First-principles data

compound & space group & case & method & remark & result \\
\hline
Y$_{2}$AlInO$_{6}$ & Cm, #8 & -3% (100) biaxial strain, out-of-plane dimension fixed & r2SCAN meta-GGA & - & strain energy per atom 30.78 meV atom⁻¹; average in-plane stress (σ$_{xx}$ + σ$_{yy}$)/2 (tensile > 0) -13.77 GPa \\
SrPdSb & P-6m2 & +3% uniaxial strain along [1-100], other dimensions held & r2SCAN meta-GGA & doubtful & strain energy per atom 9.117 meV atom⁻¹ \\
BiSbSeTe$_{2}$ & P2/m, #10 & under uniaxial strain of -1.5% in the [010] direction & PET-OMAD-S+D3(BJ) (machine-learned potential) & - & strain energy per atom 0.855 meV atom⁻¹; tension-positive uniaxial stress -0.626 GPa \\
zinc-blende BP & F-43m, #216 & -1% isotropic strain within the (110) plane & TM & - & strain energy per atom 3.360 meV atom⁻¹; average in-plane stress (σ$_{xx}$ + σ$_{yy}$)/2 (tensile > 0) -4.622 GPa \\
SrPdF$_{6}$ & Fm-3m, #225 & +1% isotropic strain within the (001) plane & mBEEF & - & strain energy per atom 1.266 meV atom⁻¹; average in-plane stress (σ$_{xx}$ + σ$_{yy}$)/2 (tensile > 0) 1.300 GPa \\
trigonal Se & - & applied [0001]–[1-100] shear of +2.25% & r2SCAN+D3(BJ) & - & strain energy per atom 0.957 meV atom⁻¹; shear component of the stress tensor 0.508 GPa \\
BAlAs2 & Pmm2 & +3% biaxial strain in the (001) plane & DFT-LDA & - & strain energy per atom 16.15 meV atom⁻¹; average in-plane stress (σ$_{xx}$ + σ$_{yy}$)/2 (tensile > 0) 4.734 GPa \\
In$_{2}$Ga$_{3}$As$_{2}$Sb$_{3}$ & R3m, #160 & +1% isotropic strain within the (10-10) plane & DFT (PBEsol) & - & strain energy per atom 1.630 meV atom⁻¹; average in-plane stress (σ$_{xx}$ + σ$_{yy}$)/2 (tensile > 0) 0.962 GPa \\
Cs$_{2}$SeF$_{2}$Cl$_{4}$ & I4/mmm, #139 & under uniaxial strain of +1.5% in the [110] direction & r2SCAN+SOC & - & strain energy per atom 0.265 meV atom⁻¹; tension-positive uniaxial stress 0.196 GPa \\
ordered Sr$_{0.75}$Ca$_{1.25}$As & C2, #5 & applied [010]–[001] shear of +3.38% & HISS & - & strain energy per atom 1.112 meV atom⁻¹; shear component of the stress tensor 0.829 GPa \\
YAgSSe & Cmm2, #35 & under uniaxial strain of +2.25% in the [010] direction & PET-OMat-S (machine-learned potential) & - & strain energy per atom 2.906 meV atom⁻¹; tension-positive uniaxial stress 1.753 GPa \\
MgLi$_{2}$SiTe$_{4}$ & I-42m, #121 & under uniaxial strain of +1% in the [100] direction & DFT-LDA & - & strain energy per atom 0.185 meV atom⁻¹; tension-positive uniaxial stress 0.216 GPa \\
AlB$_{5}$N$_{6}$ & P3m1, #156 & +2.25% (0001) biaxial strain, out-of-plane dimension fixed & DFT (PBEsol) & - & strain energy per atom 16.93 meV atom⁻¹; average in-plane stress (σ$_{xx}$ + σ$_{yy}$)/2 (tensile > 0) 17.55 GPa \\
CdI2-type HfS$_{2}$ & - & +0.75% isotropic strain within the (0001) plane & DFT-LDA & - & strain energy per atom 1.059 meV atom⁻¹; average in-plane stress (σ$_{xx}$ + σ$_{yy}$)/2 (tensile > 0) 1.289 GPa \\
stannite-type Cu$_{2}$HgSnSe$_{4}$ & - & under uniaxial strain of +0.5% in the [110] direction & r2SCAN meta-GGA & - & strain energy per atom 0.114 meV atom⁻¹; tension-positive uniaxial stress 0.300 GPa \\
Sn3Si7 & I-4m2 & +3% uniaxial strain along [110] & HSE06 hybrid DFT & - & strain energy per atom 6.526 meV atom⁻¹; tension-positive uniaxial stress 3.000 GPa \\